Calculated properties

| Formula | Space group | System | Theory | Remark | Result |
|---|---|---|---|---|---|
| Ga3NAsSb | Cm | (010) surface, 7.6 Å film | r2SCAN+SOC | doubtful: it includes the strain energy of another functional's geometry | surface energy 0.41 J/m2 |
| WMoS₃Se | Pmn2₁ | 2D sheet, 2 layers | r2SCAN+D3(BJ) | doubtful | ionization energy 5.83 eV |
| half-Heusler ZrIrAs | F-43m | - | rev-vdW-DF2 | doubtful: it includes the strain energy of another functional's geometry | formation energy -0.90 eV/atom |
| ScPdNiSi₃ | C2/m | platinum atom occupying a palladium lattice site (PtPd), 1 in 8 | PBEsol | - | density of states within about 0.4 eV of the Fermi level 0.372 states/eV per atom |
| Ga₂TeS | - | neutral gallium-on-sulfur antisite (GaS) in a sheet, 48-atom cell, from the pure elements | r2SCAN | doubtful | formation energy 2.68 eV |
| chalcostibite CuSbS2 | Pnma | Ti substituting for Cu, 12.5% Ti | PBEsol+DMFT | - | largest lasting moment of a d shell in the paramagnet 0.314 μB; largest instantaneous moment of a d shell 1.581 μB |
| Ti₂Pd₃ | Cmcm | (010) slab, 7.0 Å film | PBEsol | - | mean distance to the nearest neighbour 2.579 Å; distance between the film's outermost nuclei 4.586 Å; shortest distance between two atoms 2.554 Å |
| ScHfNi | Pnma | (001) slab, 15.3 Å film | mBEEF | - | work function 3.05 eV |